Simulation summary

magnesium calcium oxide MgCa3O4 [Pmmm, orthorhombic] | PBEsol | lowest zone-center optical phonon frequency (negative if imaginary): -79.28 cm⁻¹
scandium indium aluminum nitride Sc2In2AlN5 [R3m, rhombohedral] | PET-OMAD-S+D3(BJ) (machine-learned potential) | lowest zone-center optical phonon frequency (negative if imaginary): 87.62 cm⁻¹ | orientation-averaged phonon thermal conductivity at 300 K: 8.758 W/m-K | lattice thermal conductivity perpendicular to the c axis at 300 K: 9.968 W/m-K | κL along the c axis at 300 K: 6.339 W/m-K | isotopically pure lattice thermal conductivity κ_pure at 300 K, averaged over x, y and z: 8.765 W/m-K
Cu-In compound CuIn [P6_3/mmc, hexagonal] | rMS-RPBEl | electronic density of states near the Fermi level (within about 0.2 eV): 0.445 states/eV per atom | average Fermi velocity: 10.14 10⁵ m/s
BaLa2O2 [I4/mmm], on the lattice of BaY2O2 | r²SCAN-L | calculated E_gap: 0.00 eV